Crystal; Space group; Case; Functional; Remark; Surface energy γ [J m⁻²]
GaAlSb2; #160; (11-20) surface plane, d_slab = 6.6 Å; PBE+D3(BJ); doubtful: it includes the strain energy of another functional's geometry; 0.71
B1 KF; -; (001) surface plane, d_slab = 8.1 Å; PBE; -; 0.18
Hg2As3I; #15; (001) surface plane, d_slab = 16.6 Å; MS2; doubtful: it includes the strain energy of another functional's geometry; 0.55
CsRbH2; #166; (11-20) surface plane, d_slab = 8.8 Å; PBE; -; 0.20
MgZn3S2Se2; #156; (11-20) surface plane, d_slab = 5.9 Å; PBEsol; -; 0.42
Mg4ZnO5; #12; (100) surface plane, d_slab = 17.2 Å; WC; doubtful: it includes the strain energy of another functional's geometry; 3.44
ZrTiN2; R-3m; (11-20) surface, 6.2 Å film; PET-OMat-S (machine-learned potential); -; 2.40
Cu3AlIn2O6; C2/m; (010) surface, 9.5 Å film; MACE-MPA-0 (machine-learned potential); -; 0.99